DFT results

With the study of a defect (r²SCAN, against HSE06's band edges), we obtain for the Fe_{B} defect in cubic BN a ΔHf of the defect at EF = E_VBM + Eg/2 in its most favorable growth limit of 5.71 eV. Calculations on interstitial Br in Al2AsP (P-4m2) with the study of a defect (r²SCAN, against HSE06's band edges, with one trapped carrier's self-interaction removed) yield a ΔHf of the defect at EF = E_VBM + Eg/2 in its most favorable growth limit of 3.81 eV and an interstitial E_f at EF = Eg/2 (elemental chemical potential) of 2.55 eV. Calculations on the Coᵢ defect in ZrSnO₃ (No. 148) with the study of a defect (r²SCAN+rVV10, against HSE06's band edges) yield a ΔHf of the defect at EF = E_VBM + Eg/2 in its most favorable growth limit of 1.94 eV and an interstitial E_f at EF = Eg/2 (elemental chemical potential) of 1.94 eV. Calculations on Mg on Ga's site in Ag2Ga2SeS3 (C2) with the study of a defect (r²SCAN, against HSE06's band edges) yield a ΔHf of the defect at EF = E_VBM + Eg/2 in its most favorable growth limit of 0.41 eV and an E_form (lowest-energy defect site, midgap EF, growth conditions favouring the defect) of 0.41 eV. Calculations on Ni on Al's site in GaAl7N8 (Cm) with the study of a defect (r²SCAN, against HSE06's band edges) yield a ΔHf of the defect at EF = E_VBM + Eg/2 in its most favorable growth limit of 3.47 eV. With the study of a defect (r²SCAN, against HSE06's band edges), we obtain for interstitial Cl in Cu2CdGeTe2S2 (C2) a ΔHf of the defect at EF = E_VBM + Eg/2 in its most favorable growth limit of 2.47 eV and an interstitial E_f at EF = Eg/2 (elemental chemical potential) of 0.96 eV. With the study of a defect (r²SCAN, against HSE06's band edges), we obtain for interstitial Se in ErVO4 (I41/a) a ΔHf of the defect at EF = E_VBM + Eg/2 in its most favorable growth limit of 4.51 eV and an interstitial E_f at EF = Eg/2 (elemental chemical potential) of 4.51 eV. Calculations on the Ni_{Al} defect in Y₄Al₄O₁₁ (No. 1) with the study of a defect (r²SCAN, against HSE06's band edges) yield a ΔHf of the defect at EF = E_VBM + Eg/2 in its most favorable growth limit of 2.73 eV.